Simulation summary

DFT (r2SCAN) run on MgCu2Sn (space group P63/mmc) finished: formation energy = -0.05 eV per atom
DFT (r2SCAN) run on KAu8Ga14 (space group P-3m1) finished: formation energy = -0.22 eV per atom
DFT (r2SCAN) run on TaVB2 (space group #38) finished: formation energy = -0.87 eV per atom
DFT (r2SCAN) run on MnHg2In4Sn2 (space group C2/m) finished: formation energy = 0.04 eV per atom
DFT (r2SCAN) run on Ti2N2F (space group #139) finished: formation energy = -2.33 eV per atom
rev-vdW-DF2 run on Sn(NH3)ICl (space group #1) finished: formation energy = -0.58 eV per atom
r²SCANh run on Ag3Sn2Si3P6 (space group #217) finished: formation energy = -0.17 eV per atom
hybrid DFT (HSE06) run on CuAlGeSiAs4 (space group I-4) finished: formation energy = -0.23 eV per atom
DFT (r2SCAN) run on phosphorus trifluoride (PF3) (space group #198) finished: formation energy = -2.48 eV per atom
r²SCAN+U run on Ca3Y9Al18CrSiO48 (space group #1) finished: formation energy = -3.52 eV per atom
hybrid DFT (HSE06) run on BiTa7O19 (space group #188) finished: formation energy = -2.79 eV per atom
hybrid DFT (HSE06) run on TbBiO3 (space group #148) finished: formation energy = -2.34 eV per atom
DFT (r2SCAN) run on Ta3C2N (space group #166) finished: formation energy = -0.87 eV per atom
DFT (r2SCAN) run on Na4PdAu3 (space group #229) finished: formation energy = -0.18 eV per atom
DFT (r2SCAN) run on GdZnPO (space group #166) finished: formation energy = -2.02 eV per atom
DFT (r2SCAN) run on MgBeSiO(BO3)2 (space group #146) finished: formation energy = -2.79 eV per atom